With r2SCAN, we obtain for Sc substituting for Ga in zinc-blende GaSb (charge 0, atom: Ga with 4 Sb at 2.64 to 2.66 Å, 4.4 Å from the defect) a net Bader charge on Ga in the ground state of 0.32 e and a change in Ga Bader charge relative to the perfect crystal of 0.01 e.
Calculations on a pair made of Al substituting for Si and Cl substituting for C in 4H-SiC in P6₃mc, hexagonal (4H polytype, charge 0, on the Si site with 4 C at 1.89 to 1.90 Å and the C site with 4 Si at 1.88 to 1.90 Å, atom: Al with 3 C at 1.91 Å and 1 Cl at 2.28 Å, part of the defect) with r2SCAN ΔSCF (remark: such values missed their lab check, which had only other elements) yield an Al 2p XPS chemical shift vs. Al on the Si site (q = -1) of 1.36 eV, an initial-state component of the Al 2p XPS chemical shift, referenced to aluminum substituting for silicon in the -1 charge state of 1.30 eV and a final-state component of the Al 2p CLS (vs. Al_Si with q = -1) of 0.06 eV.